Crystal  Space group  System  Method  Result
SrAs2SeS3  P1  -  GGA-PBEsol  enthalpy of formation -0.7 eV/atom
In3Ga2AlN6  R3  -  PBEsol+D3(BJ)  computed widest band gap in the vicinity of the Fermi level 0.553 eV; computed E_gap (HOMO-LUMO) 0.553 eV
(110)-oriented Mg2NiCu surface  Fm-3m, no. 225  6.5 Å thick layer  LDA  surface energy 1.5 J/m²
ullmannite-type IrSbSe  P213  Fe substituting for Ir, 1 in 8  MACE-MPA-0+D3(BJ) (machine-learned potential)  substitution energy E_sub 1.1 eV
WFeCo2  P4/mmm  -  optB88-vdW  density of states N(E) averaged over approximately EF ± 0.4 eV 0.967 states/eV per atom
(010)-oriented SrPt2SnAs surface  P2_1/m, no. 11  6.7 Å thick layer  r²SCAN  surface energy 0.8 J/m²
(010)-oriented Sr2AuIn3 surface  Cm, no. 8  9.7 Å thick layer  r2SCAN+SOC  density of states N(E) averaged over approximately EF ± 0.2 eV 0.517 states/eV per atom
Ca4MgAg5  P4/mmm, no. 123  point defect In_Mg, 1 of 4 replaced  MACE-MPA-0 (machine-learned potential)  substitution energy E_sub 0.1 eV
D022 niobium trialuminide  -  point defect Sc_Al (site 2 of 2), 1 of 27 replaced  GGA-PBEsol  substitution energy E_sub 1.1 eV
Ca5Bi3O12  P-62m, no. 189  neutral point defect Va_O (3-fold site), 40-atom cell, chemical potentials of the pure elements  r²SCAN  E_form 2.0 eV
ZrCr6P4  P-6m2  -  PBEsol+SOC  density of states N(E) averaged over approximately EF ± 0.4 eV 1.099 states/eV per atom
(001)-oriented plutonium surface  Fddd, no. 70  10.5 Å thick layer  GGA-PBEsol  WF 3.6 eV